Computed values

When self-trapped holes (a peroxide at charge +2) in amorphous Ga-Zn oxide (Ga:Zn = 2:1) (on atoms within a few Å of an O site at the top of the valence band, originally bonded to Ga at 1.86 Å, Zn at 1.88 Å, Zn at 2.00 Å) is calculated with r2SCAN (remark: a learned potential made the glass; not checked against measurements, and a related check on crystals missed; a single hole may be bound too weakly; one site in one model; includes a lasting rearrangement of the glass; a lower form of another sort isn't counted; the holes would rather be in the valence band), the effective correlation energy U_eff is 0.40 eV. We ran HSE06 on a Ga vacancy near the interface of Al2O3 on GaN(0001) (6.1 Å into the GaN from interface 1, the Ga face, (0001), of GaN against Al2O3, at a site bonded to 4 N) (remark: one site in one model) and found that its total spin moment in charge state -1 is 2 μB, its shortest distance between N atoms on opposite sides of the vacancy, charge state -1 is 3.38 angstrom and its largest atomic Hirshfeld spin population, on N, charge state -1 is 0.74 μB. We ran ωB97M-V//r²SCAN+rVV10 on the reaction HfBr2* + 2 F* → Hf vacancy + HfF2Br2(g) at a top Hf atom (originally bonded to 5 F and 1 O) on amorphous HfO2 with 6.7 F/nm² (cell area 1.19 nm²) (remark: not checked against measurements; a state may be metastable; one patch of a glass that a learned potential made; the surface is metastable, as it has a lower form) and found that its energy to desorb the etch product is 4.53 eV. We ran HSE06 (relaxed in HSE06) on amorphous indium gallium zinc oxide (In:Ga:Zn = 1:4:1 in atomic ratio) with interstitial hydrogen (N = 174 atoms, sample 3) (remark: a learned potential made the glass; the activation energy is too high, to judge by measurements) and found that its long-range Em from the lowest-energy site in the +1 charge state is 1.35 eV. We ran RPBE//rev-vdW-DF2 on CH3C(CH)OH adsorption on Si-terminated MnP-type RhSi(011), axes ordered b < a < c (remark: the same calculation in rev-vdW-DF2 missed its lab check) and found that its ΔEf (vs. CH4(g), H2O(g), H2(g)) is 3.48 eV. We ran RPBE on r²SCAN geometries on Mo migration by the interstitial mechanism in NiSi [Pnma] (axes b < a < c) (remark: not checked against measurements) and found that its Em along [010] is 2.90 eV, its activation energy for migration within the (001) plane is 2.94 eV, its upper bound on the 3D migration barrier is 3.15 eV, its dissolution energy of Mo at the rate-limiting saddle point (reference: bulk molybdenum) is 4.73 eV, its relative energy of the true interstitial configuration, referenced to the most stable configuration with the atom on a host site is 2.24 eV and its migration barrier for purely interstitial diffusion, without occupying a host lattice site is 0.83 eV. When the reaction Ni(CH3N(CH3)CH2CHN(CH3)CH3)Cl2* → NiCl2* + CH3N(CH3)CH2CHN(CH3)CH3* on Ni-terminated δ-Ni2Si(100) (axes b < a < c) is calculated with harmonic transition-state theory on optB88-vdW//rev-vdW-DF2 (remark: the same calculation in rev-vdW-DF2 missed its lab check on barriers; the barrier may be far too high, as the path may not begin at the reactant's lowest pose), the log10(kf/s⁻¹) at 200 °C is 7.2, the log10(kf/s⁻¹) at 300 °C is 8.1, the log10(kf/s⁻¹) at 400 °C is 8.7 and the log10 of the reverse rate coefficient in s⁻¹ per surface site at 300 °C, for unit coverages of the reacting species is 4.9. We ran rev-vdW-DF2 with HSE06 band edges on Ta substituting for Si (Ta_Si) in beta-silicon carbide (chemical potentials referenced to the elemental phases) (remark: not checked against measurements) and found that its midgap formation energy is 2.16 eV and its q minimizing the formation energy E_f(q) at EF = Eg/2 above the VBM is 1 e.